Simulation summary

| crystal | case | method | remark | log10 of the equilibrium fractional coverage of the molecular (non-dissociated) precursor state at 250 °C, ignoring its reactions |
|---|---|---|---|---|
| clean TiN(100) surface | tris(cyclopentadienyl)lanthanum adsorbed on a full inhibitor layer of aniline (bound by aniline → C6H6N* + ½ H2; 4.5 per nm²), 1.78 nm² cell, gas at 10 Pa | transition-state theory on rev-vdW-DF2//r2SCAN+rVV10 | not checked against measurements; its electronic state is in doubt; with estimated vibrations | -7.8 |
| chlorinated monoclinic HfO2(-111) surface with 2.3 terminal and 6.9 bridging Cl atoms per nm² | tetrakis(ethylmethylamido)hafnium adsorbed, 1.31 nm² cell, gas at 10 Pa | transition-state theory on rev-vdW-DF2//r2SCAN+rVV10 | not checked against measurements; includes the strain of a crowded layer | -9.2 |